DFT results

We ran mBJ on AlGa2P3 in I-4m2 (remark: doubtful) and found that its average electron effective mass is 0.42 mₑ.
When Al2NP in P-6m2 is calculated with LDA, the average electron effective mass is 0.13 mₑ.
When Sc₂InGaO₆ in #146 is calculated with r²SCAN, the average electron effective mass is 0.43 mₑ.
When CdHgZnTe₃ in #44 is calculated with PBEsol (remark: doubtful: the gap is so narrow that the bands may be inverted), the average electron effective mass is 0.02 mₑ.
We ran GLLB-SC on SiGe in #156 (at p = 2 GPa) and found that its average electron effective mass is 0.29 mₑ.
We ran PBE on ScIn2GaO6 in R-3 (R-3 order with 100% unlike pairs) and found that its average electron effective mass is 0.25 mₑ.
We ran PBE on PbHgSSe in P3m1 and found that its average electron effective mass is 0.22 mₑ.
We ran PBEsol on ScInGa2O6 in R3 and found that its average electron effective mass is 0.29 mₑ.
We ran LDA on K₃Cu₃As₂ in #166 (ε_biax = +3% in the (0001) plane, all other strains zero) and found that its average electron effective mass is 0.39 mₑ.
We ran GLLB-SC on NaSbF₆ in #225 (remark: doubtful: the pseudopotential, basis or grid may have caused an error) and found that its average electron effective mass is 2.52 mₑ.
We ran mBJ on Mg2TiSiO6 in R-3 (R-3 order with 100% unlike pairs) and found that its average electron effective mass is 3.71 mₑ.
When AuCu₃O₂ in #166 (at p = 2.5 GPa) is calculated with WC, the average electron effective mass is 0.69 mₑ.
We ran PBE+D3(BJ) on CdZnSe2 in P3m1 (+1% uniaxial strain along [0001]) and found that its average electron effective mass is 0.07 mₑ.
We ran PBE+D3 on In₂GaAlO₆ in #187 (under biaxial strain of -1.5% in the (0001) plane) and found that its average electron effective mass is 0.24 mₑ.
When PbTeO₃ in #11 (ε_[010] = -2%, uniaxial) is calculated with PBEsol (remark: doubtful), the average electron effective mass is 0.72 mₑ.
We ran PBEsol on RbKPtI₆ in #216 (ε_[111] = +1.5%, uniaxial) (remark: doubtful: the gap is so narrow that the bands may be inverted) and found that its average electron effective mass is 0.28 mₑ.